DFT results

Calculations on gaseous TeCl3 (name: tellurium trichloride) with r2SCAN-D4//ωB97X-D3(BJ) (remark: not checked against measurements) yield a vertical ionization energy of 9.14 eV, an adiabatic ionization energy of 7.91 eV, a vertical electron affinity of 2.77 eV and an anion vertical detachment energy of 3.64 eV.

With DFT (r2SCAN), we obtain for Ag on the Ga site (Ag_Ga) in InGaZnO4 (IGZO) [P2/m] (ordered-cation model, N↑ − N↓ equivalent to 0 μB at q = 0 and 1 μB at q = -1) a mass-weighted displacement ΔQ between the charge states (0/-1) of 1.64 amu^½ Å and a largest displacement of an atom between the charge states (0/-1) of 0.13 Å.

Calculations on Mo substituting for Si at the coincidence interface of tetragonal MoSi2(110) with N-terminated wurtzite AlN(000-1) (one antisite in an interface area of 0.71 nm², surface-cell ratio 4:9, relative rotation 0.1°, mismatch accommodated in AlN (-2.8%, -3.1%)) with DFT-PBEsol (remark: the same calculation in r2SCAN missed its lab check; an idealized interface, with no sites tried inside the AlN; the conductor would break within itself first; the fracture surfaces are metastable) yield a Rice-Wang change in the work of separation per antisite atom (negative if embrittling) (antisite atom on the MoSi2 fracture surface) of -0.84 eV.

Calculations on the reaction cyclo[CH(Si)CHCHCHCH]* → (Cp)* + Si* on Si-terminated tetragonal MoSi2(112) with RPBE//rev-vdW-DF2 (remark: not checked against measurements; the surface itself rearranges) yield a reaction energy (each species adsorbed separately) of -0.05 eV.

Calculations on interstitial Cr in diamond cubic Si [Fd-3m] (charge +1, spin 5/2, about Td symmetry, nucleus: Cr with 10 Si at 2.47 to 2.76 Å, part of the defect and with the most spin) with r2SCAN on HSE06 geometries (remark: transition-metal guests' couplings missed their lab check; the orbital term is left out, and may be large; in a test radical the isotropic part was over 25% off the all-electron value) yield an isotropic ⁵³Cr hyperfine coupling a of 8.11 MHz and an axial ⁵³Cr hyperfine coupling b (A∥ = a + 2b) of 0.00 MHz.

Calculations on rutile-type TiO2 with 2 Sc on the Ti sublattice and 2 Cl on the O sublattice per 8-formula-unit cell (lowest arrangement found, stress-free, space group Imma) with HSE06 on r2SCAN+rVV10 geometries (remark: not checked against measurements) yield a computed band gap of 3.66 eV.

With RPBE ΔSCF on r2SCAN+rVV10 geometries, we obtain for a surface Ni atom (bonded to 4 Si, and to C and Zn of the adsorbate; 0.2 Å above the adsorbate-free surface's top heavy atom) beside reacted ZnMe2 (split into CH3Zn (on Ni and Si) and CH3 (on Si)) on bare NiSi(010), in the setting Pnma, whose b is the shortest axis (coverage 0.89 per nm²) (remark: its lab check passed, but had no case like this; the thin slab distorts; the surface is metastable, as it has a lower form; its calibration, in a metal, may not carry over; other products may be lower) a core-level Ni 2p3/2 binding energy (from the Fermi level, calibrated to one measured line) of 852.92 eV.

Calculations on the aqueous half-reaction [Te(OH)6] + 2 H⁺ + 2 e⁻ ⇌ [TeO(OH)2(H2O)2] + H2O with r2SCAN-D4/SMD//B3LYP-D4 with 12 explicit outer waters (remark: the method's mean absolute error on like measurements is 0.30 V) yield a standard reduction potential vs SHE of 0.82 V.

Calculations on the gas-phase ion-pair formation e⁻ + PbBr → Pb⁺ + Br⁻ + e⁻ with PBE0-D3(BJ)//ωB97X-D3(BJ) (remark: not checked against measurements) yield a thermochemical threshold energy at 0 K of 6.65 eV.

With scalar-relativistic MP2, we obtain for an isolated neutral Co–Sb atom pair (lowest electronic state found, unrestricted calculation) (remark: less sure, as one determinant describes the pair poorly; unlike r2SCAN's) a net number of unpaired spins (1.2 Å apart) of 0.00.

With r2SCAN on r2SCAN+rVV10 geometries, we obtain for an I atom (bonded to C, and to 2 Mo of the surface) of intact adsorbed EtI on Mo(110), with half a layer of O in threefold hollows (2×1) (coverage 0.89 per nm²) a Bader charge of I (ground state) of 0.05 e, a Bader charge of I (with the core hole, counting its charge) of 0.28 e and an adsorbate's gain of Bader electrons with the core hole (which overstates the charge transfer) of 0.71.

Calculations on gaseous SO2F2 (name: sulfuryl fluoride) with ωB97M-V//ωB97X-D3(BJ) yield a change in the cation's energy on relaxing from the neutral's geometry of -0.52 eV.

With r2SCAN+rVV10, we obtain for planar-constrained hexagonal h-AlN with 4.17% of the cations replaced by Ca and 4.17% by Si (unstressed, disorder represented by a single Al44Ca2Si2N48 quasirandom cell) a volume per cation site of 19.78 Å³ and a c/a ratio of 1.258.

With transition-state theory on optB88-vdW//r2SCAN+rVV10, we obtain for the reaction Hf(OtBu)4 → Hf(OtBu)3* + OtBu* (Hf(OtBu)4 = tetrakis(tert-butoxo)hafnium) at a full inhibitor layer of ethanol (bound by EtOH → C2H5O* + ½ H2; 4.7 per nm²), less one molecule per cell, on clean (111) facet of Cu (1.48 nm² periodic slab, gas held at 10 Pa) (remark: not checked against measurements; a product has no bond to the surface, and might desorb; includes a rearrangement of the surface; the inhibitors move aside, over an unknown barrier; with estimated vibrations) a log10 of the net rate per site in s⁻¹, ignoring competing reactions (150 °C) of -6.3, a log10 of the net rate per site in s⁻¹, ignoring competing reactions (250 °C) of -6.0 and a log10 of the net rate per site in s⁻¹, ignoring competing reactions (350 °C) of -5.8.

Calculations on the reaction [C5H7O2]* + Mo(C6H6)2 → [C5H7O2]Mo(C6H6)* + C6H6 at a full inhibitor layer of acetylacetone (enol) (bound by Hacac + NH2* → C5H7O2* + NH3; 3.4 per nm²) on NH2/NH-terminated amorphous Si3N4 (4.3 NH2/nm², 4.3 NH/nm²) (1.16 nm² periodic slab, gas held at 10 Pa) with transition-state theory on r2SCAN+rVV10 (remark: not checked against measurements; its edge-sharing tetrahedra may be unusually reactive; one patch of a glass that a learned potential made; the slab has a lower form; with estimated vibrations) yield a Arrhenius activation energy of desorption of the gaseous product (250 °C) of 0.43 eV, a log10 of the prefactor of desorption of the gaseous product in s⁻¹ (250 °C) of 16.4 and a log10 of the rate constant of desorption of the gaseous product in s⁻¹ (250 °C) of 12.2.

With r2SCAN+rVV10, we obtain for an MFM capacitor of tetragonal (P4mm) PbTiO3 (001) with its Ru-terminated RuAl(001) top and bottom electrodes shorted (ferroelectric thickness 17 cation layers, PbO terminal planes, CsCl-structure RuAl contacts strained to match the film, ideally abrupt interfaces, one domain, first layer next to the electrode that P points away from) (remark: not checked against measurements; the electrode is strained by up to 8.0%) a density of states at the Fermi level in cation plane 7 of 1.3e-06 per eV per cation, a density of states at the Fermi level in cation plane 8 of 1.1e-06 per eV per cation, a density of states at the Fermi level in cation plane 9 of 1.6e-07 per eV per cation, a density of states at the Fermi level in cation plane 10 of 2e-06 per eV per cation, a density of states at the Fermi level in cation plane 11 of 3.9e-06 per eV per cation and a density of states at the Fermi level in cation plane 12 of 4.2e-05 per eV per cation.

With r2SCAN + Kubo-Greenwood on PBEsol geometries, we obtain for randomly placed V atoms on Si sites in VSi2 [P6222] (3.2 per 100 lattice sites, or 5% of the Si sites, atoms at rest, averaged over directions) (remark: not checked against measurements; the host has few or slow carriers, so it may be off severalfold) a residual resistivity of 119 μΩ cm and a residual resistivity per defect concentration of 37 μΩ cm per % of sites.

With r2SCAN+rVV10, we obtain for the reaction O-H* + Ru(EtCp)2 → O-Ru(EtCp)* + EtCpH (Ru(EtCp)2 = bis(ethylcyclopentadienyl)ruthenium) at a full inhibitor layer of dichlorodimethylsilane (bound by SiMe2Cl2 + H* → SiC2H6Cl* + HCl; 2.8 per nm²) on non-crystalline SiO2 with 4.1 surface OH groups per square nanometer (A = 1.45 nm² per cell) (remark: one patch of a glass that a learned potential made; the slab has a lower form) a Bader charge of the reacting O atom at the transition state of -1.56 e, a Bader charge of the reacting H atom at the transition state of 0.21 e, a Bader charge of the reacting Ru atom at the transition state of 0.79 e and a Bader charge of the reacting C atom at the transition state of -0.10 e.

With DFT (r2SCAN), we obtain for an O atom (bonded to 1 In and 3 Zn; 3.25 Å from the defect) at interstitial H (charge +1; as a hydroxyl; nearest metals Zn at 2.2 Å, Zn at 2.3 Å, In at 2.7 Å, In at 2.8 Å and Zn at 2.9 Å) in amorphous In-Zn oxide (In:Zn = 1:3) (remark: such values missed their lab check; a learned potential made the glass) a quadrupole coupling C_Q of ¹⁷O of -1.33 MHz and a field-gradient asymmetry η of 0.59.

With DFT (r2SCAN), we obtain for nitrogen substituting for oxygen together with added hydrogen near the amorphous Al2O3/amorphous InGaZnO4 interface (in the amorphous InGaZnO4, 2.5 Å away from interface 1) (remark: one site in one model; the glass itself may hold the carrier; the passivant doesn't stay bonded at the defect; includes a wider rearrangement of the stack; the same calculation in HSE06 missed its lab check) a transition level above valence band of amorphous InGaZnO4 (+4/0) of 0.70 eV.

Calculations on an ordered monolayer of the phosphonic acid C10H6F17O3P (R-PO(OH)2 → RPO3* + H2, R = 1H,1H,2H,2H-perfluorodecyl) on clean Ru(0001) single-crystal surface (coverage 3.17 molecules nm⁻², 2 per surface cell) with rev-vdW-DF2 (remark: not checked against measurements) yield a reaction energy per molecule (from the uncoated surface and the gas, negative if favourable) of -2.57 eV, a reaction energy per area (from the uncoated surface and the gas, negative if favourable) of -8.2 eV/nm² and a work function of the uncoated surface of 5.35 eV.

Calculations on the initial uptake of HfCl4 after the inhibitor (dimethylamino)trimethylsilane (100 Pa; a layer with a one-molecule gap in each cell wherever it stays) on bare Ru(0001) versus amorphous HfO2 with 6.7 OH per nm² (precursor at 10 Pa) with transition-state theory on r2SCAN+rVV10 (no better than guessing on published processes) (remark: this method missed its lab check on sticking probabilities; first steps on ideal surfaces, not a film's selectivity; one patch of a glass that a learned potential made; this approach missed its lab check on selectivity; uptake on HfO2 may be too high; uptake on Ru(0001) may be too high) yield a log10 of the uptake rate on Ru(0001) over that on HfO2 (150 °C) of 0.0 and a log10 of the uptake rate on Ru(0001) over that on HfO2 (250 °C) of 0.0.

With DFT (r2SCAN), we obtain for a Ga atom (neighbours O at 1.80, 1.82, 1.83 and 1.88 Å; nearest metal Ga at 2.90 Å; 2.25 Å from the defect) at interstitial H (charge +1; as a hydroxyl; nearest metals Ga at 2.2 Å, Zn at 2.4 Å, Zn at 2.5 Å, Zn at 2.6 Å and Ga at 2.7 Å) in amorphous Ga-Zn-O with Ga:Zn = 1:1 (remark: not checked against measurements; a learned potential made the glass; without the cell's charged background, about 0.2 eV higher per unit of positive charge; with the core hole its sign may differ) an initial-state Ga 1s binding-energy shift (relative to its element's mean in the defect-free film) of 0.65 eV and an initial-state Ga 1s binding-energy shift (relative to the same atom without the defect) of 0.54 eV.

Calculations on AlH(acac) adsorbed on Al/Rh-terminated RhAl(110) (acac: acetylacetonate) with rev-vdW-DF2 (remark: this method missed its lab check) yield a formation energy (against Al(s), CH4(g), H2O(g) and H2(g)) of 1.49 eV.